Relaxed structures from a DFT study of interstitial F at the (11-21) twin boundary in WC-type TaN

They can include metastable forms and reference structures, such as a clean host or a free molecule. Learned potentials proposed many of the starting structures, and made any amorphous part.

A periodic cell (FN88Ta88), relaxed in r2SCAN with the first 20 atoms held:
177
Lattice="5.0862 6.4738 0 -5.0862 6.4738 0 0 0 29.3503" pbc="T T T"
N 0 4.417 0
N -2.543 7.654 0
N 2.543 7.654 0
N 0 10.891 0
Ta 1.462 3.144 0.832
Ta -1.081 6.381 0.832
Ta 4.005 6.381 0.832
Ta 1.462 9.618 0.832
N -0.186 1.803 1.523
N -2.729 5.04 1.523
N 2.358 5.04 1.523
N -0.186 8.277 1.523
N 0.186 1.803 27.828
N -2.358 5.04 27.828
N 2.729 5.04 27.828
N 0.186 8.277 27.828
Ta -1.462 3.144 28.518
Ta -4.005 6.381 28.518
Ta 1.081 6.381 28.518
Ta -1.462 9.618 28.518
Ta -1.031 3.797 2.067
Ta -3.574 7.034 2.067
Ta 1.512 7.034 2.067
Ta -1.031 10.271 2.067
N -0.185 5.752 2.734
N -2.728 8.988 2.734
N 2.358 8.989 2.734
N -0.185 12.225 2.734
Ta 1.52 4.473 3.397
Ta -1.023 7.71 3.397
Ta 4.063 7.71 3.397
Ta 1.52 10.947 3.398
N -0.181 3.178 4.048
N -2.724 6.414 4.049
N 2.362 6.415 4.048
N -0.181 9.652 4.049
Ta -1.025 5.129 4.695
Ta -3.568 8.365 4.694
Ta 1.519 8.367 4.695
Ta -1.024 11.603 4.695
N -0.178 0.602 5.347
N -2.721 3.839 5.349
N 2.366 3.838 5.345
N -0.177 7.076 5.346
Ta -1.026 2.556 5.999
Ta -3.568 5.792 5.999
Ta 1.517 5.793 5.996
Ta -1.024 9.03 5.997
N -0.178 4.505 6.648
N -2.721 7.742 6.646
N 2.366 7.744 6.648
N -0.175 10.98 6.649
Ta 1.516 3.216 7.294
Ta -1.025 6.453 7.298
Ta 4.061 6.455 7.299
Ta 1.52 9.693 7.304
N -0.181 1.929 7.947
N 2.366 5.167 7.944
N -0.174 8.407 7.946
N -2.719 5.166 7.957
Ta -1.029 3.882 8.608
Ta -3.57 7.112 8.597
Ta 1.517 7.118 8.597
Ta -1.022 10.357 8.598
N -2.726 9.074 9.236
N -0.185 5.829 9.252
N 2.365 9.074 9.261
N -0.174 12.303 9.258
Ta 1.515 4.543 9.888
Ta -3.549 4.554 9.929
Ta -1.024 7.78 9.891
Ta 4.055 7.776 9.902
N -0.195 3.245 10.533
N -0.159 9.738 10.534
N -2.714 6.488 10.571
N 2.358 6.485 10.558
Ta 1.49 1.969 11.165
Ta 4.077 5.208 11.209
Ta 1.504 8.44 11.214
Ta -1.005 5.209 11.258
N -0.18 7.198 11.748
N 2.38 3.944 11.828
N -0.194 0.668 11.878
N -2.712 3.946 11.911
Ta -1.032 2.606 12.544
Ta 1.509 5.84 12.451
Ta -1.052 9.139 12.461
Ta -3.553 5.888 12.609
N -0.056 4.377 12.976
N -2.816 7.935 12.983
N 2.336 7.846 13.126
N -0.175 11.091 13.119
Ta 1.463 3.265 13.781
Ta 4.01 6.496 13.82
Ta 1.485 9.742 13.841
F 0.23 6.328 13.963
Ta -1.52 7.246 14.355
N -0.005 2.035 14.673
N -2.568 5.322 14.734
N 2.577 5.286 14.736
N 0.127 8.597 14.956
Ta -1.451 3.355 15.521
Ta -1.437 9.907 15.531
Ta -4.078 6.518 15.571
Ta 1.099 6.641 15.69
N -2.353 7.89 16.169
N 0.167 4.719 16.258
N 2.723 7.935 16.291
N 0.173 11.167 16.304
Ta 1.029 2.698 16.761
Ta 3.57 5.941 16.836
Ta 1.048 9.204 16.85
Ta -1.516 5.91 16.852
N 0.181 0.749 17.486
N -2.352 3.977 17.482
N 2.724 3.969 17.46
N 0.192 7.222 17.526
Ta -1.51 2.027 18.146
Ta -1.525 8.501 18.132
Ta 1.021 5.249 18.154
Ta -4.071 5.259 18.168
N 0.184 3.306 18.786
N 2.725 6.55 18.811
N -2.359 6.553 18.796
N 0.173 9.782 18.811
Ta 1.027 1.362 19.434
Ta 3.564 4.592 19.449
Ta -1.518 4.59 19.454
Ta 1.027 7.832 19.459
N 0.178 5.879 20.103
N -2.366 9.114 20.09
N 2.724 9.117 20.102
N 0.175 12.357 20.104
Ta 1.026 3.921 20.748
Ta -1.519 7.161 20.748
Ta 3.57 7.161 20.751
Ta 1.024 10.398 20.756
N 0.179 1.969 21.397
N -2.365 5.208 21.401
N 2.719 5.205 21.401
N 0.175 8.443 21.404
Ta -1.518 3.253 22.053
Ta -4.062 6.492 22.05
Ta 1.025 6.489 22.054
Ta -1.519 9.727 22.052
N 0.177 4.538 22.703
N -2.366 7.775 22.701
N 2.72 7.775 22.704
N 0.176 11.013 22.704
Ta 1.025 2.584 23.352
Ta -1.519 5.821 23.353
Ta 3.568 5.821 23.353
Ta 1.024 9.058 23.354
N 0.177 0.627 24.003
N -2.366 3.864 24.004
N 2.72 3.864 24.003
N 0.176 7.101 24.004
Ta 1.024 5.15 24.656
Ta -1.519 8.387 24.655
Ta 3.567 8.387 24.656
Ta 1.024 11.625 24.656
N 0.181 3.195 25.302
N -2.363 6.432 25.302
N 2.724 6.432 25.302
N 0.181 9.669 25.302
Ta -1.52 4.487 25.953
Ta -4.063 7.724 25.953
Ta 1.023 7.724 25.953
Ta -1.52 10.961 25.953
N 0.185 5.762 26.616
N -2.358 8.999 26.616
N 2.728 8.999 26.616
N 0.185 12.236 26.616
Ta 1.03 3.804 27.284
Ta -1.513 7.041 27.284
Ta 3.573 7.04 27.284
Ta 1.03 10.277 27.284

A periodic cell (FN88Ta88), relaxed in r2SCAN with the first 20 atoms held:
177
Lattice="5.0862 6.4738 0 -5.0862 6.4738 0 0 0 29.3503" pbc="T T T"
N 0 4.417 0
N -2.543 7.654 0
N 2.543 7.654 0
N 0 10.891 0
Ta 1.462 3.144 0.832
Ta -1.081 6.381 0.832
Ta 4.005 6.381 0.832
Ta 1.462 9.618 0.832
N -0.186 1.803 1.523
N -2.729 5.04 1.523
N 2.358 5.04 1.523
N -0.186 8.277 1.523
N 0.186 1.803 27.828
N -2.358 5.04 27.828
N 2.729 5.04 27.828
N 0.186 8.277 27.828
Ta -1.462 3.144 28.518
Ta -4.005 6.381 28.518
Ta 1.081 6.381 28.518
Ta -1.462 9.618 28.518
Ta -1.032 3.802 2.068
Ta -3.575 7.039 2.068
Ta 1.511 7.039 2.068
Ta -1.032 10.275 2.069
N -0.189 5.759 2.736
N -2.732 8.996 2.736
N 2.354 8.996 2.736
N -0.189 12.233 2.736
Ta 1.515 4.483 3.399
Ta -1.028 7.72 3.399
Ta 4.058 7.72 3.398
Ta 1.515 10.957 3.399
N -0.187 3.191 4.05
N -2.731 6.428 4.051
N 2.355 6.428 4.051
N -0.188 9.665 4.051
Ta -1.032 5.145 4.698
Ta -3.575 8.382 4.698
Ta 1.51 8.382 4.698
Ta -1.032 11.618 4.698
N -0.186 0.62 5.349
N -2.729 3.857 5.349
N 2.356 3.857 5.351
N -0.187 7.094 5.351
Ta -1.035 2.576 6
Ta -3.579 5.814 6.001
Ta 1.507 5.814 6.001
Ta -1.036 9.051 6.002
N -0.189 4.53 6.651
N -2.732 7.767 6.653
N 2.353 7.767 6.651
N -0.19 11.003 6.652
Ta 1.505 3.244 7.304
Ta -1.039 6.484 7.305
Ta 4.047 6.479 7.301
Ta 1.503 9.717 7.301
N -0.191 1.958 7.951
N -2.736 5.197 7.952
N 2.35 5.195 7.956
N -0.195 8.433 7.959
Ta -1.042 3.912 8.599
Ta 1.498 7.15 8.606
Ta -3.584 7.15 8.608
Ta -1.043 10.385 8.608
N -0.194 5.872 9.253
N -2.739 9.103 9.266
N 2.344 9.103 9.252
N -0.196 12.338 9.253
Ta -1.047 1.339 9.898
Ta -3.589 4.577 9.9
Ta 1.5 4.58 9.911
Ta -1.049 7.824 9.922
N -0.196 3.295 10.543
N -2.75 6.543 10.562
N 2.341 6.532 10.551
N -0.206 9.77 10.567
Ta 1.501 2.014 11.225
Ta -1.04 5.247 11.189
Ta 4.041 5.236 11.209
Ta 1.486 8.482 11.213
N -0.217 0.723 11.835
N -2.759 3.969 11.854
N 2.337 3.959 11.904
N -0.212 7.212 11.883
Ta -1.08 2.692 12.483
Ta -3.601 5.904 12.512
Ta 1.495 5.926 12.53
Ta -1.056 9.164 12.592
N -0.198 4.68 13.054
N 2.329 7.923 13.086
N -0.188 11.166 13.099
N -2.795 7.896 13.206
Ta 1.396 3.417 13.832
Ta -1.047 6.518 13.786
Ta 3.977 6.572 13.767
Ta 1.459 9.833 13.811
N -0.204 2.086 14.276
N -2.508 5.285 14.404
N 2.572 5.282 14.688
N 0.021 8.53 14.674
Ta -3.836 7.257 14.988
Ta -1.433 3.287 15.482
Ta 1.114 6.547 15.505
Ta -1.462 9.757 15.542
N 0.24 4.632 16.213
N 2.783 7.901 16.193
N -2.202 7.972 16.278
N 0.018 10.906 16.32
F -3.341 5.918 16.475
Ta 3.677 5.915 16.738
Ta -1.364 5.912 16.782
Ta 1.061 9.133 16.766
Ta 1.126 2.66 16.909
N -2.307 3.93 17.46
N 2.753 3.964 17.497
N 0.245 7.168 17.456
N 0.133 0.762 17.567
Ta -1.498 1.992 18.118
Ta 1.081 5.226 18.127
Ta -1.472 8.46 18.166
Ta 0.966 11.662 18.159
N 0.188 3.286 18.817
N -2.328 6.503 18.802
N 2.748 6.522 18.779
N 0.203 9.75 18.809
Ta -1.5 4.563 19.427
Ta 3.58 4.563 19.441
Ta -4.047 7.792 19.447
Ta 1.059 7.793 19.437
N 0.2 5.845 20.088
N -2.345 9.086 20.103
N 2.743 9.089 20.088
N 0.192 12.309 20.09
Ta 1.04 3.895 20.745
Ta -1.498 7.127 20.746
Ta 3.58 7.131 20.744
Ta 1.045 10.362 20.75
N 0.191 1.942 21.397
N -2.348 5.176 21.39
N 2.733 5.179 21.398
N 0.197 8.414 21.396
Ta -1.504 3.228 22.045
Ta -4.048 6.463 22.049
Ta 1.039 6.465 22.046
Ta -1.506 9.702 22.048
N 0.189 4.516 22.698
N -2.354 7.751 22.7
N 2.732 7.752 22.699
N 0.19 10.988 22.699
Ta 1.035 2.564 23.349
Ta -1.507 5.8 23.349
Ta 3.578 5.801 23.349
Ta 1.037 9.036 23.35
N 0.186 0.609 24
N -2.357 3.846 24
N 2.729 3.846 24.001
N 0.186 7.083 24
Ta 1.032 5.135 24.653
Ta -1.511 8.372 24.653
Ta 3.575 8.372 24.653
Ta 1.032 11.609 24.653
N 0.187 3.183 25.299
N -2.356 6.419 25.299
N 2.73 6.42 25.299
N 0.188 9.656 25.299
Ta -1.515 4.477 25.952
Ta -4.059 7.714 25.952
Ta 1.028 7.714 25.952
Ta -1.516 10.951 25.952
N 0.189 5.754 26.615
N -2.354 8.991 26.615
N 2.732 8.991 26.615
N 0.189 12.228 26.614
Ta 1.033 3.798 27.282
Ta -1.51 7.035 27.282
Ta 3.576 7.035 27.282
Ta 1.033 10.272 27.282

A periodic cell (FN88Ta88), relaxed in r2SCAN with the first 20 atoms held:
177
Lattice="5.0862 6.4738 0 -5.0862 6.4738 0 0 0 29.3503" pbc="T T T"
N 0 4.417 0
N -2.543 7.654 0
N 2.543 7.654 0
N 0 10.891 0
Ta 1.462 3.144 0.832
Ta -1.081 6.381 0.832
Ta 4.005 6.381 0.832
Ta 1.462 9.618 0.832
N -0.186 1.803 1.523
N -2.729 5.04 1.523
N 2.358 5.04 1.523
N -0.186 8.277 1.523
N 0.186 1.803 27.828
N -2.358 5.04 27.828
N 2.729 5.04 27.828
N 0.186 8.277 27.828
Ta -1.462 3.144 28.518
Ta -4.005 6.381 28.518
Ta 1.081 6.381 28.518
Ta -1.462 9.618 28.518
Ta -1.03 3.8 2.068
Ta -3.573 7.037 2.067
Ta 1.514 7.037 2.067
Ta -1.029 10.273 2.067
N -0.183 5.756 2.736
N -2.726 8.993 2.736
N 2.36 8.993 2.736
N -0.183 12.23 2.735
Ta 1.523 4.479 3.398
Ta -1.02 7.715 3.398
Ta 4.066 7.716 3.398
Ta 1.523 10.953 3.399
N -0.177 3.185 4.051
N -2.72 6.422 4.051
N 2.366 6.422 4.051
N -0.177 9.658 4.051
Ta -1.019 5.138 4.697
Ta -3.562 8.375 4.697
Ta 1.524 8.375 4.697
Ta -1.019 11.611 4.696
N -0.171 0.612 5.349
N 2.372 3.848 5.349
N -2.714 3.849 5.351
N -0.171 7.085 5.35
Ta -1.018 2.567 6
Ta -3.561 5.804 6
Ta 1.525 5.804 5.999
Ta -1.018 9.04 5.999
N -0.169 10.992 6.649
N -0.17 4.52 6.652
N -2.712 7.755 6.652
N 2.374 7.756 6.651
Ta 1.526 3.231 7.301
Ta -1.016 6.469 7.303
Ta 4.07 6.469 7.299
Ta 1.528 9.706 7.302
N -0.166 1.945 7.954
N -2.71 5.183 7.957
N 2.375 5.181 7.95
N -0.168 8.417 7.955
Ta -1.014 3.9 8.606
Ta -3.556 7.135 8.607
Ta 1.527 7.135 8.604
Ta -1.015 10.366 8.596
N -0.164 12.326 9.246
N -0.167 5.854 9.259
N -2.709 9.084 9.259
N 2.377 9.09 9.259
Ta -1.011 1.332 9.9
Ta -3.55 4.562 9.908
Ta 1.528 4.561 9.901
Ta -1.012 7.801 9.914
N 2.37 6.518 10.541
N -0.165 3.281 10.56
N -2.71 6.517 10.568
N -0.164 9.742 10.555
Ta 1.538 1.99 11.22
Ta -1.008 5.229 11.213
Ta 4.074 5.197 11.16
Ta 1.532 8.467 11.213
N -0.166 0.717 11.832
N -2.712 3.949 11.892
N 2.369 3.938 11.861
N -0.171 7.189 11.883
Ta -3.544 5.898 12.545
Ta 1.518 5.905 12.523
Ta -1.008 2.698 12.562
Ta -1.013 9.137 12.563
N -0.162 4.687 13.096
N -2.712 7.894 13.134
N 2.394 7.898 13.078
N -0.162 11.132 13.066
Ta 4 6.521 13.573
Ta 1.502 3.358 13.8
Ta -1.038 6.553 13.808
Ta 1.477 9.78 13.812
N 0.026 2.218 14.622
N 2.461 5.275 14.551
N -2.497 5.284 14.677
N 0.005 8.533 14.672
Ta -1.487 3.311 15.539
Ta 1.081 6.534 15.525
Ta -3.83 6.626 15.464
F 4.342 6.688 15.453
Ta -1.458 9.808 15.512
N 0.174 4.68 16.245
N -2.363 7.91 16.222
N 0.151 11.128 16.242
N 2.621 7.943 16.298
Ta 1.013 2.689 16.781
Ta -1.496 5.905 16.796
Ta 0.996 9.16 16.801
Ta 3.486 5.862 16.987
N 0.2 0.749 17.539
N 2.701 3.942 17.478
N -2.381 3.966 17.47
N 0.167 7.194 17.467
Ta -1.537 2.006 18.145
Ta -4.074 5.249 18.116
Ta 0.989 5.226 18.149
Ta -1.533 8.47 18.126
N 0.162 3.287 18.787
N -2.377 6.524 18.783
N 2.703 6.519 18.827
N 0.171 9.766 18.787
Ta 1.015 1.341 19.439
Ta -1.54 4.574 19.437
Ta 1.002 7.812 19.443
Ta 3.558 4.554 19.474
N 0.159 5.86 20.093
N -2.376 9.092 20.092
N 2.705 9.099 20.092
N 0.172 12.332 20.094
Ta 1.01 3.904 20.748
Ta -1.531 7.142 20.743
Ta 1.015 10.381 20.743
Ta 3.558 7.143 20.756
N 0.165 1.952 21.396
N -2.378 5.189 21.392
N 2.71 5.187 21.405
N 0.166 8.425 21.395
Ta -1.529 3.24 22.047
Ta -4.07 6.475 22.048
Ta 1.014 6.476 22.049
Ta -1.527 9.709 22.053
N 0.168 4.525 22.698
N -2.374 7.761 22.698
N 2.71 7.762 22.7
N 0.169 10.998 22.7
Ta -1.526 5.809 23.349
Ta 1.017 2.572 23.35
Ta 3.561 5.808 23.353
Ta 1.017 9.046 23.35
N 0.171 0.617 24.001
N -2.373 3.853 24
N 2.714 3.852 24.002
N 0.17 7.09 24
Ta 1.018 5.142 24.654
Ta -1.524 8.378 24.654
Ta 3.562 8.379 24.654
Ta 1.019 11.616 24.654
N 0.176 3.188 25.299
N -2.367 6.425 25.299
N 2.719 6.425 25.3
N 0.176 9.661 25.3
Ta -1.524 4.481 25.952
Ta -4.067 7.718 25.952
Ta 1.02 7.718 25.952
Ta -1.523 10.955 25.953
N 0.182 5.758 26.615
N -2.361 8.995 26.615
N 2.726 8.995 26.615
N 0.183 12.232 26.615
Ta 1.029 3.801 27.283
Ta -1.514 7.038 27.283
Ta 3.572 7.038 27.283
Ta 1.029 10.275 27.283

A periodic cell (FN88Ta88), relaxed in r2SCAN with the first 20 atoms held:
177
Lattice="5.0862 6.4738 0 -5.0862 6.4738 0 0 0 29.3503" pbc="T T T"
N 0 4.417 0
N -2.543 7.654 0
N 2.543 7.654 0
N 0 10.891 0
Ta 1.462 3.144 0.832
Ta -1.081 6.381 0.832
Ta 4.005 6.381 0.832
Ta 1.462 9.618 0.832
N -0.186 1.803 1.523
N -2.729 5.04 1.523
N 2.358 5.04 1.523
N -0.186 8.277 1.523
N 0.186 1.803 27.828
N -2.358 5.04 27.828
N 2.729 5.04 27.828
N 0.186 8.277 27.828
Ta -1.462 3.144 28.518
Ta -4.005 6.381 28.518
Ta 1.081 6.381 28.518
Ta -1.462 9.618 28.518
Ta -1.032 3.804 2.068
Ta -3.575 7.041 2.068
Ta 1.511 7.041 2.068
Ta -1.032 10.278 2.068
N -0.188 5.763 2.736
N -2.731 8.999 2.736
N 2.355 9 2.736
N -0.188 12.237 2.736
Ta 1.516 4.488 3.398
Ta -1.027 7.725 3.398
Ta 4.059 7.725 3.398
Ta 1.516 10.962 3.399
N -0.187 3.197 4.051
N -2.73 6.434 4.051
N 2.356 6.434 4.05
N -0.187 9.671 4.05
Ta -1.032 5.152 4.698
Ta -3.575 8.39 4.698
Ta 1.512 8.39 4.697
Ta -1.032 11.627 4.697
N -0.186 0.63 5.349
N -0.186 7.103 5.349
N -2.728 3.867 5.351
N 2.357 3.866 5.35
Ta -1.035 2.588 6.002
Ta -3.577 5.824 6.001
Ta 1.507 5.824 6
Ta -1.035 9.062 6
N 2.355 7.78 6.65
N -0.189 4.54 6.655
N -2.732 7.78 6.652
N -0.188 11.016 6.652
Ta 1.504 3.26 7.305
Ta -1.038 6.493 7.301
Ta 4.049 6.493 7.299
Ta 1.507 9.732 7.303
N -0.19 8.452 7.948
N -0.193 1.976 7.955
N -2.733 5.209 7.96
N 2.349 5.21 7.952
Ta -1.041 3.929 8.618
Ta -3.584 7.16 8.602
Ta 1.503 7.167 8.596
Ta -1.041 10.407 8.603
N -0.206 5.88 9.267
N -2.746 9.131 9.253
N 2.351 9.124 9.253
N -0.186 12.35 9.257
Ta -1.045 1.347 9.893
Ta -3.567 4.602 9.925
Ta 1.49 4.605 9.923
Ta -1.046 7.844 9.897
N 2.351 6.558 10.519
N -0.183 9.799 10.537
N -0.218 3.312 10.579
N -2.728 6.542 10.568
Ta 1.476 2.024 11.19
Ta -1.052 5.291 11.231
Ta 4.071 5.254 11.217
Ta 1.479 8.504 11.201
N -0.226 7.293 11.768
N -0.188 0.691 11.875
N -2.719 3.977 11.907
N 2.31 4.024 11.896
Ta -1.087 2.531 12.521
Ta 1.551 6.003 12.498
Ta -1.094 9.197 12.479
Ta -3.55 5.925 12.598
N -2.807 7.99 13.029
F -0.351 4.275 13.065
N 2.345 7.892 13.101
N -0.162 11.141 13.111
Ta 1.534 3.276 13.83
Ta 1.465 9.776 13.85
N 0.313 6.117 13.929
Ta 4.049 6.501 13.859
Ta -1.337 7.045 14.212
N 0.014 2.039 14.668
N -2.531 5.297 14.708
N 2.707 5.253 14.844
N 0.153 8.567 14.923
Ta -1.421 9.818 15.546
Ta -1.459 3.263 15.562
Ta -4.021 6.473 15.575
Ta 1.108 6.523 15.631
N -2.301 7.816 16.138
N 0.183 4.607 16.259
N 2.751 7.873 16.265
N 0.215 11.116 16.283
Ta 1.058 2.632 16.771
Ta -1.488 5.853 16.834
Ta 3.603 5.877 16.827
Ta 1.064 9.128 16.832
N 0.217 0.692 17.477
N -2.332 3.914 17.484
N 2.756 3.904 17.465
N 0.21 7.154 17.511
Ta -1.489 1.962 18.144
Ta 1.045 5.184 18.149
Ta -1.494 8.431 18.122
Ta -4.04 5.197 18.159
N 0.206 3.246 18.789
N -2.338 6.492 18.792
N 2.746 6.491 18.802
N 0.197 9.724 18.801
Ta -1.498 4.535 19.448
Ta -4.037 7.78 19.433
Ta 1.045 7.775 19.448
Ta -1.5 11.009 19.442
N 0.196 5.827 20.098
N -2.345 9.062 20.087
N 2.741 9.065 20.098
N 0.196 12.306 20.098
Ta 1.044 3.874 20.745
Ta -1.5 7.114 20.742
Ta 3.587 7.113 20.746
Ta 1.041 10.349 20.75
N 0.195 1.925 21.394
N -2.35 5.164 21.398
N 2.736 5.162 21.397
N 0.191 8.399 21.398
Ta -1.503 3.214 22.049
Ta 1.039 6.45 22.049
Ta -4.047 6.452 22.047
Ta -1.504 9.687 22.047
N 0.19 4.502 22.7
N -2.353 7.739 22.698
N 2.733 7.74 22.7
N 0.189 10.977 22.7
Ta 1.036 2.552 23.349
Ta -1.507 5.79 23.35
Ta 3.579 5.789 23.35
Ta 1.036 9.026 23.351
N 0.187 0.6 24.001
N -2.356 3.837 24.001
N 2.73 3.836 24
N 0.187 7.073 24.001
Ta 1.032 5.127 24.653
Ta -1.511 8.364 24.653
Ta 3.576 8.364 24.653
Ta 1.032 11.601 24.653
N 0.188 3.176 25.3
N -2.356 6.413 25.299
N 2.731 6.413 25.3
N 0.187 9.65 25.3
Ta -1.515 4.472 25.952
Ta -4.058 7.709 25.952
Ta 1.028 7.709 25.952
Ta -1.515 10.946 25.952
N 0.189 5.751 26.615
N -2.354 8.988 26.615
N 2.732 8.988 26.615
N 0.189 12.224 26.615
Ta 1.033 3.796 27.282
Ta -1.51 7.033 27.282
Ta 3.576 7.033 27.282
Ta 1.033 10.27 27.282

A periodic cell (FN88Ta88), relaxed in r2SCAN with the first 20 atoms held:
177
Lattice="5.0862 6.4738 0 -5.0862 6.4738 0 0 0 29.3503" pbc="T T T"
N 0 4.417 0
N -2.543 7.654 0
N 2.543 7.654 0
N 0 10.891 0
Ta 1.462 3.144 0.832
Ta -1.081 6.381 0.832
Ta 4.005 6.381 0.832
Ta 1.462 9.618 0.832
N -0.186 1.803 1.523
N -2.729 5.04 1.523
N 2.358 5.04 1.523
N -0.186 8.277 1.523
N 0.186 1.803 27.828
N -2.358 5.04 27.828
N 2.729 5.04 27.828
N 0.186 8.277 27.828
Ta -1.462 3.144 28.518
Ta -4.005 6.381 28.518
Ta 1.081 6.381 28.518
Ta -1.462 9.618 28.518
Ta -1.035 3.804 2.067
Ta -3.578 7.041 2.067
Ta 1.508 7.041 2.067
Ta -1.035 10.278 2.067
N -0.194 5.763 2.735
N -2.737 9 2.735
N 2.349 9 2.735
N -0.194 12.237 2.735
Ta 1.508 4.489 3.397
Ta -1.035 7.726 3.397
Ta 4.051 7.726 3.397
Ta 1.508 10.962 3.396
N -0.197 3.198 4.048
N -2.74 6.435 4.048
N 2.346 6.435 4.049
N -0.197 9.671 4.049
Ta 1.5 1.917 4.695
Ta -1.043 5.153 4.695
Ta 4.043 5.153 4.695
Ta 1.5 8.39 4.695
N -0.2 0.63 5.347
N -2.743 3.867 5.346
N 2.343 3.868 5.347
N -0.2 7.104 5.347
Ta -1.051 2.588 5.997
Ta -3.595 5.824 5.995
Ta 1.492 5.826 5.998
Ta -1.051 9.062 5.997
N -0.207 4.544 6.648
N -2.75 7.78 6.646
N 2.335 7.779 6.649
N -0.208 11.017 6.647
Ta 1.485 3.26 7.298
Ta -1.058 6.496 7.299
Ta 4.026 6.496 7.299
Ta 1.485 9.73 7.297
N -0.216 1.974 7.95
N -2.757 5.212 7.944
N 2.328 5.213 7.952
N -0.214 8.446 7.953
Ta -1.066 3.928 8.597
Ta -3.609 7.168 8.595
Ta 1.476 7.167 8.607
Ta -1.067 10.402 8.6
N -2.762 9.126 9.249
N -0.228 12.362 9.245
N -0.221 5.889 9.255
N 2.321 9.117 9.254
Ta 1.469 4.603 9.905
Ta -1.071 7.838 9.909
Ta 4.009 7.842 9.907
Ta 1.466 11.063 9.885
N -0.234 3.323 10.545
N -2.772 6.567 10.521
N 2.305 6.559 10.564
N -0.233 9.787 10.554
Ta 1.469 2.05 11.196
Ta -1.068 5.261 11.194
Ta 3.985 5.261 11.195
Ta 1.474 8.5 11.231
N -2.79 3.976 11.848
N -0.266 0.781 11.865
N 2.308 3.986 11.885
N -0.253 7.219 11.914
Ta -3.711 5.982 12.414
Ta -1.072 9.186 12.547
Ta -1.076 2.716 12.557
Ta 1.45 5.937 12.561
N -0.203 4.691 13.016
N 2.317 7.941 13.12
N -2.757 7.96 13.068
N -0.269 11.187 13.066
Ta 1.454 3.333 13.819
Ta -1.199 6.565 13.784
Ta 3.927 6.584 13.81
Ta 1.428 9.871 13.802
N -3.07 5.467 14.168
N 0.033 2.011 14.681
N 2.528 5.275 14.671
N -0.014 8.54 14.661
F -1.341 4.962 15.089
Ta -4.035 6.525 15.482
Ta -1.457 9.757 15.519
Ta -1.429 3.076 15.622
Ta 1.098 6.533 15.55
N -2.318 7.849 16.211
N 0.205 11.111 16.221
N 2.725 7.809 16.265
N 0.365 4.64 16.383
Ta 1.099 2.623 16.821
Ta 3.613 5.864 16.794
Ta 1.057 9.119 16.779
Ta -1.379 5.858 16.929
N 0.228 0.674 17.492
N -2.294 3.899 17.487
N 2.794 3.91 17.478
N 0.237 7.171 17.493
Ta -4.014 5.197 18.113
Ta -1.472 8.435 18.129
Ta -1.47 1.936 18.169
Ta 1.114 5.196 18.185
N 0.239 3.24 18.817
N -2.311 6.487 18.802
N 2.776 6.489 18.808
N 0.232 9.73 18.78
Ta -4.014 7.771 19.445
Ta 1.069 7.782 19.448
Ta -1.46 11.007 19.446
Ta -1.47 4.529 19.46
N 0.223 5.834 20.114
N -2.318 9.064 20.097
N 2.763 9.062 20.103
N 0.225 12.297 20.09
Ta 1.065 10.351 20.745
Ta 1.07 3.869 20.76
Ta -1.477 7.113 20.751
Ta 3.611 7.107 20.754
N 0.216 1.921 21.402
N -2.33 5.161 21.401
N 2.761 5.16 21.401
N 0.214 8.4 21.399
Ta -1.485 3.212 22.055
Ta -4.026 6.449 22.051
Ta 1.059 6.45 22.054
Ta -1.483 9.687 22.052
N 0.207 4.502 22.706
N -2.335 7.738 22.702
N 2.751 7.738 22.704
N 0.208 10.975 22.701
Ta 1.052 2.55 23.355
Ta -1.492 5.788 23.355
Ta 3.596 5.787 23.354
Ta 1.052 9.026 23.353
N 0.201 0.598 24.003
N -2.343 3.835 24.004
N 2.744 3.835 24.004
N 0.2 7.073 24.004
Ta 1.044 5.126 24.657
Ta -1.499 8.363 24.656
Ta 3.587 8.363 24.657
Ta 1.044 11.6 24.655
N 0.197 3.175 25.302
N -2.346 6.412 25.302
N 2.74 6.412 25.302
N 0.197 9.649 25.301
Ta -1.508 4.471 25.955
Ta -4.051 7.708 25.954
Ta 1.035 7.708 25.954
Ta -1.507 10.945 25.954
N 0.194 5.75 26.616
N -2.349 8.987 26.616
N 2.737 8.987 26.616
N 0.194 12.224 26.616
Ta 1.036 3.795 27.283
Ta -1.507 7.032 27.283
Ta 3.579 7.032 27.283
Ta 1.036 10.269 27.283
